DFT results

At the DFT-r2SCAN level, AuAs2 (Pnnm) shows a σ_abs/V for a small spherical nanoparticle in water at λ = 400–700 nm of 13 μm²/μm³ and a σ_abs/V for a small spherical nanoparticle in water at λ = 700–1350 nm of 5.3 μm²/μm³.

According to r2SCAN+rVV10, La6GeSe3S2 (C2/m) has a σ_abs/V for a small spherical nanoparticle in water at λ = 400–700 nm of 22 μm²/μm³ and a σ_abs/V for a small spherical nanoparticle in water at λ = 700–1350 nm of 20 μm²/μm³.

According to DFT-r2SCAN, AgCuBa (I-4m2) has a σ_abs/V for a small spherical nanoparticle in water at λ = 400–700 nm of 32 μm²/μm³ and a σ_abs/V for a small spherical nanoparticle in water at λ = 700–1350 nm of 5.7 μm²/μm³.

According to DFT-r2SCAN, Mg3Cu8Ga (R3m) has a σ_abs/V for a small spherical nanoparticle in water at λ = 400–700 nm of 20 μm²/μm³ and a σ_abs/V for a small spherical nanoparticle in water at λ = 700–1350 nm of 3.1 μm²/μm³.

According to r2SCAN+rVV10, SnY3Te2 (C2/c) has a σ_abs/V for a small spherical nanoparticle in water at λ = 400–700 nm of 15 μm²/μm³ and a σ_abs/V for a small spherical nanoparticle in water at λ = 700–1350 nm of 9.2 μm²/μm³.

According to DFT-r2SCAN, GaIn2Ca (I4/mmm) has a σ_abs/V for a small spherical nanoparticle in water at λ = 400–700 nm of 12 μm²/μm³ and a σ_abs/V for a small spherical nanoparticle in water at λ = 700–1350 nm of 2.3 μm²/μm³.

According to DFT-r2SCAN, Zn5RuZr6 (Cmmm) has a σ_abs/V for a small spherical nanoparticle in water at λ = 400–700 nm of 14 μm²/μm³ and a σ_abs/V for a small spherical nanoparticle in water at λ = 700–1350 nm of 4.2 μm²/μm³.

At the DFT-r2SCAN level, Al2Mn (Pnma) shows a σ_abs/V for a small spherical nanoparticle in water at λ = 400–700 nm of 11 μm²/μm³ and a σ_abs/V for a small spherical nanoparticle in water at λ = 700–1350 nm of 4.1 μm²/μm³.

At the DFT-r2SCAN level, Ba3SrMg8 (P3m1) shows a σ_abs/V for a small spherical nanoparticle in water at λ = 400–700 nm of 29 μm²/μm³ and a σ_abs/V for a small spherical nanoparticle in water at λ = 700–1350 nm of 4.4 μm²/μm³.

At the DFT-r2SCAN level, AlPtCu2 (I-4m2) shows a σ_abs/V for a small spherical nanoparticle in water at λ = 400–700 nm of 25 μm²/μm³ and a σ_abs/V for a small spherical nanoparticle in water at λ = 700–1350 nm of 3.5 μm²/μm³.

At the r2SCAN+rVV10 level, Ba3Au4Bi4 (Immm) shows a σ_abs/V for a small spherical nanoparticle in water at λ = 400–700 nm of 18 μm²/μm³ and a σ_abs/V for a small spherical nanoparticle in water at λ = 700–1350 nm of 5.0 μm²/μm³.

According to DFT-r2SCAN, Zn9IrRh2 (P-1) has a σ_abs/V for a small spherical nanoparticle in water at λ = 400–700 nm of 16 μm²/μm³ and a σ_abs/V for a small spherical nanoparticle in water at λ = 700–1350 nm of 5.5 μm²/μm³.

At the DFT-r2SCAN level, InHfCo2 (Fm-3m) shows a σ_abs/V for a small spherical nanoparticle in water at λ = 400–700 nm of 12 μm²/μm³ and a σ_abs/V for a small spherical nanoparticle in water at λ = 700–1350 nm of 5.8 μm²/μm³.

At the DFT-r2SCAN level, Al3IrRh2Zr3 (P-62m) shows a σ_abs/V for a small spherical nanoparticle in water at λ = 400–700 nm of 12 μm²/μm³ and a σ_abs/V for a small spherical nanoparticle in water at λ = 700–1350 nm of 5.1 μm²/μm³.

At the DFT-r2SCAN level, Y3Zn2Al9 (Immm) shows a σ_abs/V for a small spherical nanoparticle in water at λ = 400–700 nm of 10 μm²/μm³ and a σ_abs/V for a small spherical nanoparticle in water at λ = 700–1350 nm of 3.9 μm²/μm³.

According to DFT-r2SCAN, Mg2Rh3In (P4/mmm) has a σ_abs/V for a small spherical nanoparticle in water at λ = 400–700 nm of 23 μm²/μm³ and a σ_abs/V for a small spherical nanoparticle in water at λ = 700–1350 nm of 7.1 μm²/μm³.

At the DFT-r2SCAN level, Zn2Mg3Ca3 (P-62m) shows a σ_abs/V for a small spherical nanoparticle in water at λ = 400–700 nm of 31 μm²/μm³ and a σ_abs/V for a small spherical nanoparticle in water at λ = 700–1350 nm of 3.8 μm²/μm³.

At the r2SCAN+rVV10 level, Ta3S2 (I4/mmm) shows a σ_abs/V for a small spherical nanoparticle in water at λ = 400–700 nm of 19 μm²/μm³ and a σ_abs/V for a small spherical nanoparticle in water at λ = 700–1350 nm of 4.8 μm²/μm³.

According to DFT-r2SCAN, Zn3Ca3Si (C2/m) has a σ_abs/V for a small spherical nanoparticle in water at λ = 400–700 nm of 21 μm²/μm³ and a σ_abs/V for a small spherical nanoparticle in water at λ = 700–1350 nm of 7.3 μm²/μm³.

According to DFT-r2SCAN, VSiAs (P4/nmm) has a σ_abs/V for a small spherical nanoparticle in water at λ = 400–700 nm of 6.4 μm²/μm³ and a σ_abs/V for a small spherical nanoparticle in water at λ = 700–1350 nm of 2.6 μm²/μm³.

At the DFT-r2SCAN level, Pt7CaBa2B2 (R-3m) shows a σ_abs/V for a small spherical nanoparticle in water at λ = 400–700 nm of 19 μm²/μm³ and a σ_abs/V for a small spherical nanoparticle in water at λ = 700–1350 nm of 4.7 μm²/μm³.

At the DFT-r2SCAN level, C14 Laves phase Mg2Ba shows a σ_abs/V for a small spherical nanoparticle in water at λ = 400–700 nm of 29 μm²/μm³ and a σ_abs/V for a small spherical nanoparticle in water at λ = 700–1350 nm of 4.7 μm²/μm³.

At the DFT-r2SCAN level, Ti3Mo2Pt (P4/mmm) shows a σ_abs/V for a small spherical nanoparticle in water at λ = 400–700 nm of 13 μm²/μm³ and a σ_abs/V for a small spherical nanoparticle in water at λ = 700–1350 nm of 3.6 μm²/μm³.

At the DFT-r2SCAN level, Ga6Ag2Ca (Immm) shows a σ_abs/V for a small spherical nanoparticle in water at λ = 400–700 nm of 10 μm²/μm³ and a σ_abs/V for a small spherical nanoparticle in water at λ = 700–1350 nm of 5.0 μm²/μm³.

At the DFT-r2SCAN level, La3Ir2In3 (C2/m) shows a σ_abs/V for a small spherical nanoparticle in water at λ = 400–700 nm of 17 μm²/μm³ and a σ_abs/V for a small spherical nanoparticle in water at λ = 700–1350 nm of 5.6 μm²/μm³.

According to r2SCAN+U, SnAmCrEuO6 (F-43m) has a σ_abs/V for a small spherical nanoparticle in water at λ = 400–700 nm of 0.76 μm²/μm³ and a σ_abs/V for a small spherical nanoparticle in water at λ = 700–1350 nm of 0.14 μm²/μm³.

At the DFT-r2SCAN level, Au (Im-3m) shows a σ_abs/V for a small spherical nanoparticle in water at λ = 400–700 nm of 36 μm²/μm³ and a σ_abs/V for a small spherical nanoparticle in water at λ = 700–1350 nm of 0.74 μm²/μm³.

At the DFT-r2SCAN level, La2Pd3AuGe4 (P-4m2) shows a σ_abs/V for a small spherical nanoparticle in water at λ = 400–700 nm of 23 μm²/μm³ and a σ_abs/V for a small spherical nanoparticle in water at λ = 700–1350 nm of 7.0 μm²/μm³.

At the DFT-r2SCAN level, BaAg2In (P63/mmc) shows a σ_abs/V for a small spherical nanoparticle in water at λ = 400–700 nm of 35 μm²/μm³ and a σ_abs/V for a small spherical nanoparticle in water at λ = 700–1350 nm of 6.8 μm²/μm³.

According to DFT-r2SCAN, Ga7Ag2Sr3 (R-3m) has a σ_abs/V for a small spherical nanoparticle in water at λ = 400–700 nm of 17 μm²/μm³ and a σ_abs/V for a small spherical nanoparticle in water at λ = 700–1350 nm of 3.9 μm²/μm³.

At the DFT-r2SCAN level, NiHfP2 (P4/nmm) shows a σ_abs/V for a small spherical nanoparticle in water at λ = 400–700 nm of 14 μm²/μm³ and a σ_abs/V for a small spherical nanoparticle in water at λ = 700–1350 nm of 4.2 μm²/μm³.

At the DFT-r2SCAN level, Pt5P2 (C2/c) shows a σ_abs/V for a small spherical nanoparticle in water at λ = 400–700 nm of 14 μm²/μm³ and a σ_abs/V for a small spherical nanoparticle in water at λ = 700–1350 nm of 4.5 μm²/μm³.